DFT results

As measured, MgSe (zinc blende, F-43m) at ambient pressure has a band gap of 4.05 eV (300 K). DFT (PBEsol) gives rock-salt MgSe (P = 1.5 GPa) a calculated band gap Eg of 1.8 eV.
Measurements on unstrained ZrS2 (1T, P-3m1) find a band gap of 1.68 eV. evGW0@r2SCAN predicts that the zirconium sulfide ZrS2 [R-3m] (biaxially strained by -3% in the (0001) plane) has a calculated band gap Eg of 1.5 eV.
AK13 gives ordered WSe0.25Te1.75 [Cm] (+1.6% uniaxial deformation along [001]) a calculated band gap Eg of 0.9 eV.
sX-LDA predicts that the gallium aluminum bismuth antimonide Ga3Al2Bi3Sb2 [C2] (biaxially strained by +1.6% in the (001) plane) has a calculated band gap Eg of 0.0 eV.
SCAN predicts that Pd2Cu2Zn intermetallic [I4/mmm] has a calculated band gap Eg of 0.0 eV.
hybrid DFT (HSE06) gives the lutetium zirconium indium oxide Lu2ZrInO [P4/mmm] a calculated band gap Eg of 0.0 eV.
hybrid DFT (HSE06) gives Hf4CF3 [Pm-3m] a calculated band gap Eg of 0.0 eV.
MS-PBEl predicts that HfSe [F-43m] has a calculated band gap Eg of 0.0 eV.
DFT (r2SCAN) predicts that MgPtNiAl intermetallic [F-43m] has a calculated band gap Eg of 0.0 eV.
optB88-vdW predicts that Au2HgSiTe4 [I-42m] has a calculated band gap Eg of 0.0 eV.
mBEEF gives the lithium scandium nickel germanide LiScNiGe [F-43m] (constrained to the LiScNiSi lattice) a calculated band gap Eg of 0.7 eV.
Experiment gives CdSe (P63mc) a band gap of 1.7 eV (hexagonal). r2SCANh predicts that wurtzite CdSe has a calculated band gap Eg of 1.6 eV.